Compound & Case & Method & Remark & Result \\
\hline
silicon (Si) & $\mathrm{Cu_{i}}$-$\mathrm{Zn_{Si}}$ pair, charge +1, spin 1, about C3v symmetry, nucleus: Si with 1 Zn at 2.27 Å and 3 Si at 2.33 Å, 4.11 Å from the atom with the most spin & r2SCAN on HSE06 geometries & the ground state is unsure; probably depends on the cell's size & ∫(ρ↑ − ρ↓) dV over the atom's Voronoi cell 0.013 electrons \\
amorphous In-Ga-Zn oxide (In:Ga:Zn = 5:1:3) & O atom (neighbours Ga at 1.85 Å (which has 4 O), Zn at 1.97 Å (4 O), In at 2.11 Å (5 O), Zn at 2.46 Å (3 O); 3.19 Å from the defect) at an O vacancy (charge 0; the missing O was bonded to 2 In and 2 Zn; nearest metals Zn at 1.7 Å, Zn at 1.8 Å, In at 2.4 Å, In at 2.7 Å and Zn at 2.7 Å) & r2SCAN meta-GGA & not checked against measurements; a learned potential made the glass; with the core hole its sign may differ & O 1s BE shift (initial state only) vs. mean O BE of the defect-free film 0.41 eV; change in the atom's initial-state O 1s binding energy on introducing the defect -0.24 eV \\